DFT results

CoCd2 (space group Fddd) by BEEF-vdW (remark: doubtful: it includes the strain energy of another functional's geometry) → formation energy from the elements 0.19 eV/atom